Simulation summary

Ti4Co4Sb3As in #215 by DFT-PBE → birefringence Δn (n_e − n_o) 0.000
rock salt PbTe by DFT-PBEsol → birefringence Δn (n_e − n_o) 0.000